Computed values

DFT (LDA) run on Sr-Ti co-doped wurtzite AlN with 25% Sr and 25% Ti on the cation sites, stress-free, one quasi-random Al24Sr12Ti12N48 cell (remark: the same calculation in r2SCAN+rVV10 missed its lab check) finished: kt² = 12.7 %
DFT (LDA) run on a (110) superlattice of perovskite SrTiO3 and CaHfO3, 1 and 1 cation planes in turn, stress-free, space group Ccc2, pseudocubic axes a ≤ b, single domain at 0 K and fixed strain (remark: the same calculation in r2SCAN+rVV10 missed its lab check; the cell is polar, so this may be a frozen ferroelectric's response; omits the quantum motion that keeps real SrTiO3 non-polar) finished: minimum principal static relative permittivity = 22.2, principal static dielectric constant ε2 (ε1 ≤ ε2 ≤ ε3) = 38.5, largest principal static dielectric constant = 44.4
r2SCAN+rVV10 run on adsorbed Si2H6 on an isolated S-deficient MoS2 monolayer, one out of every 16 upper-face S atoms being absent, coverage 0.72 per nm², intact (remark: at best metastable, as a reacted form is lower in r2SCAN+rVV10) finished: slab deformation energy = 0.00 eV, molecular deformation energy on adsorption = 0.00 eV, interaction energy of the strained adsorbate and surface in the distortion/interaction analysis = -0.34 eV, Ec^nl contribution to E_ads = -0.24 eV
rev-vdW-DF2 run on P(CH3)2(ads) → PCH3(ads) + CH3(ads) on Cu(111) (remark: this method missed its lab check) finished: reaction barrier measured from the adsorbed reactant = 1.28 eV
HSE06+D3(BJ)//r2SCAN+rVV10 run on Co_2 on single-layer WSe2, unreacted with the surface (remark: the same calculation in r2SCAN+rVV10 missed its lab check; an atom lies within the surface; rests on an intact structure that is metastable against reacting with the surface; the flat form isn't level) finished: energy of the heaped or upright form less the flat-lying form = -0.42 eV
HISS run on InGaZnO4 [P2/m], Re-on-Ga substitution, with its cations ordered, net spin 2 μB at charge +2 and 3 μB at charge +1 (remark: such values missed their lab check) finished: Franck–Condon shift dFC in charge state +2, from the geometry of charge state +1 = 1.57 eV, HR factor, q = +2, starting at the q = +1 geometry = 48, 1D effective phonon energy ħΩ, charge +2, +2/+1 CCD = 30 meV, 1D effective phonon energy ħΩ, charge +1, +2/+1 CCD = 29 meV, 0 K emission peak width (FWHM) for capture of a VBM hole by the +1 charge state = 0.54 eV
r2SCAN+rVV10 run on Sn-doped rutile TiO2 (1 Sn replacing Ti in 8 formula units), (110) film clamped to the lattice of SnO2, space group Cm (remark: not checked against measurements) finished: average Ti bond length = 1.940 Å, length of the shortest bond to any titanium atom = 1.750 Å, ECoN(Ti) = 4.9, maximum displacement d_max of Ti from its ideal site = 0.35 Å, average Sn bond length = 2.088 Å, length of the shortest bond to any tin atom = 2.072 Å
detailed balance with unit sticking on rev-vdW-DF2 run on HCHO adsorbed on Rh(211) (remark: this method missed its lab check on binding energies) finished: log10 of the desorption rate constant in s⁻¹ at 200 °C = 1.8, log10 of the desorption rate constant in s⁻¹ at 300 °C = 4.4, log10 of the desorption rate constant in s⁻¹ at 400 °C = 6.1
ωB97X-D3(BJ) run on gaseous Ir(chd)⁻, triplet, anion of: (1,3-cyclohexadiene)iridium finished: zero-point vibrational energy = 3.341 eV
HSE06-D3(BJ)//r2SCAN+rVV10 run on MgF2(s) [P42/mnm], etch reaction MgF2(s) + CH4(g) → MgF(CH3)(g) + HF(g) (remark: only r2SCAN+rVV10 has a lab check's verdict) finished: energy of the overall reaction per atom removed = 6.15 eV
DFT-r2SCAN run on interstitial Na in Si-rich a-SiN:H (13 at.% H), charge 0, mean over cells (remark: the glass is a bond-switching model; charge or spin leaves the guest in some cells) finished: net spin moment at the start of migration = 1 μB, NN distance of Na (initial state, IS, of the migration path) = 2.32 Å, host strain energy at the start of the migration path = 0.99 eV
r2SCAN+rVV10 run on amorphous SiOCN with 11 at.% H (Si40O40N18C10H14 model), one Kr atom, at one cell's lowest site, centred 2.87 Å from the nearest atom of the undisturbed glass, closest contact Kr to H 2.88 Å, at rest (remark: the glass is a bond-switching model) finished: maximum guest harmonic frequency in the frozen-host approximation = 50 cm⁻¹, harmonic wavenumber ν̃ of the 2nd highest guest mode in a rigid glass matrix = 40 cm⁻¹, 3rd largest harmonic wavenumber of the guest species with the host immobilized = 30 cm⁻¹